First-principles data

Task: estimate the PBE+D3(BJ) result for trigonal Al2SSe2 (space group P3m1) (at 3 GPa).
Answer: length of lattice vector a 3.548 Å, c 8.727 Å, density 4.257 g cm⁻³ and nearest-neighbor distance averaged over all atoms 2.426 Å

Q: What does HSE06@PBE give for monoclinic ordered W0.75Mo0.25S0.5Se1.5 (space group Pm) (under uniaxial strain of +3% in the [010] direction)?
A: The calculated lowest direct band-gap energy E_dir is 1.714 eV.

Q: What does PBE give for W2TeO9 (space group Cm) (remark: doubtful)?
A: The hole eff. mass (directional harmonic avg.) is 1.797 m_e.

Experiment gives TiO2 (Pbca) a band gap of 3.2 eV (brookite, direct).
Q: What does PBE0 give for brookite titanium(IV) oxide (space group Pbca)?
A: The calculated band-gap energy is 4.59 eV.

Task: estimate the vdW-DF-C09 result for triclinic NaBH8O7 (space group P-1) (under biaxial strain of +2% in the (001) plane).
Answer: calculated lowest direct band-gap energy E_dir 3.864 eV

Task: estimate the PET-OMat-S (machine-learned potential) result for Sn3AlN (space group Pm-3m).
Answer: minimum optical phonon frequency ω_min at the Γ point (imaginary modes negative) -198.1 cm⁻¹

Q: What does PBEsol give for orthorhombic Ni2Pt (space group Immm) (under uniaxial strain of -2% in the [100] direction)?
A: The calculated band-gap energy is 0.00 eV.

Q: What does PBEsol give for trigonal HfZr5CN5 (space group P3m1) (under uniaxial strain of -1.5% in the [1-100] direction)?
A: The mean strain normal to the load axis is 0.421 %.

Task: estimate the PBEsol result for cubic AlNb4Te8 (space group F-43m) (under biaxial strain of +3% in the (111) plane).
Answer: mean atomic volume 27.0 Å^3/atom

Experiment gives GaMn3C (cubic, Pm-3m) an ordered moment of 1.8 μB (for Mn, 4.2 K).
Task: estimate the BLYP result for antiperovskite GaMn3C (alternating spin-up and spin-down (111) planes).
Answer: DOS within ~0.4 eV of EF 0.854 states/eV per atom and largest on-site spin moment 1.503 μB

Q: What does LDA give for perovskite PdCaH3?
A: The formation enthalpy is -0.71 eV per atom.

Q: What does revTPSS give for Sb2O3 (space group P-3m1) (remark: doubtful: the gap is so narrow that the bands may be inverted)?
A: The hole eff. mass (directional harmonic avg.) is 0.783 m_e.